Computed values

When the reaction P-O + HBr → P-Br + H-O of one molecule with one P-O bond in phosphosilicate glass (PSG) with P:Si = 1:8 (Si₃₂P₄O₇₄ model) (at one 1.54 Å bond picked as typical, with the attacked P bonded to 4 O, and the leaving O to 1 P and 1 Si at an angle of 157° to the bond) is calculated with PBE0-D3(BJ) on r2SCAN+rVV10 geometries (remark: the glass is a bond-switching model), the calculated zone-center band gap of the bare supercell before adding the molecule is 7.85 eV, the calculated Γ-point band gap of the supercell in the pre-reaction complex is 7.38 eV, the calculated zone-center band gap of the transition-state supercell is 5.55 eV and the calculated Eg (supercell, Γ, product state) is 7.55 eV.